DFT results

* Sr2Ga in Pnma: r²SCAN bulk modulus 23 GPa
* GdLu3O6 in Pm: r²SCAN bulk modulus 166 GPa
* CdS2Sb2Se2 in C2/m: r2SCAN+D4 bulk modulus 26 GPa
* AgAuSiTe4Zn in I-4: r²SCAN bulk modulus 51 GPa
* CuPd5Zn3 in I4mm: r²SCAN bulk modulus 165 GPa
* N24Ta16TiZr3 in P312: r²SCAN bulk modulus 294 GPa
* beta-MgAgSb in P4/nmm: r²SCAN bulk modulus 62 GPa
* Ge3InTe in P3m1: r2SCAN+rVV10 bulk modulus 33 GPa
* BiSn2Sr in P4/mmm: r²SCAN bulk modulus 44 GPa
* B2 RuSi: r²SCAN bulk modulus 281 GPa
* LiNi7O8 in Cmmm: r²SCAN bulk modulus 198 GPa
* Ba3CaCe4As8 in R-3m: r2SCAN+rVV10 bulk modulus 59 GPa